Calculated properties

orthorhombic Co5Ni6Al (#71) was studied in r2SCAN meta-GGA, where its density of states within about 0.4 eV of the Fermi energy equals 0.776 states/eV per atom, its spin polarisation near the Fermi level equals -62.91 %, its Hill shear modulus equals 90.17 GPa, its VRH-averaged elastic modulus E equals 236.3 GPa, its largest atomic spin magnetic moment equals 2.066 Bohr magnetons and its VRH Poisson's ratio equals 0.310.

Sr2AgHgBi2 (P3m1) was studied in r2SCAN+rVV10+SOC, where its density of states within about 0.4 eV of the Fermi energy equals 0.232 states/eV per atom.

C5H5N3S (P-1) was studied in r2SCAN+D3(BJ), where its electron effective mass equals 2.43 m₀.

La3Co2N6 (I4/mmm) was studied in DFT (PBEsol), where its density of states within about 0.4 eV of the Fermi energy equals 0.776 states/eV per atom, its spin polarisation near the Fermi level equals -14.30 % and its largest atomic spin magnetic moment equals 0.474 Bohr magnetons.

cubic VWFe4 (#216) was studied in PET-OMat-S (machine-learned potential), where its bulk elastic modulus equals 173 GPa.

Within DFT-LDA, tetragonal Ti4CoAg3 (#123) is found to have a theoretical electronic band gap of 0.0 eV.

Within DFT (PBEsol), rhombohedral LiSc2BiO6 (#146) (R3 chemical order, 75% hetero-pairs) is found to have a total energy minus that of the R3 configuration in which 100% of pairs are unlike of -18.03 meV/atom.

Within r2SCAN+D3(BJ), NbVSe4 (Pm) (on the lattice of NbMoSe4) is found to have a net spin moment of 0.3 μ_B/atom.

tetragonal CoZr4N5 (#87) (ferromagnetic configuration) was studied in HISS, where its theoretical electronic band gap equals 0.0 eV.

Within PET-OMat-S (machine-learned potential), Au4S3 (I41/amd) (remark: without LO-TO splitting) is found to have a highest Γ-point phonon frequency of 366 cm⁻¹.

Within PBEsol+U+SOC, trigonal La2CCl2 (#164) is found to have an electron effective mass of 0.52 m₀.

Within vdW-DF2, orthorhombic ReFe2Si3 (#65) is found to have a net spin moment of 0.6 μ_B/atom.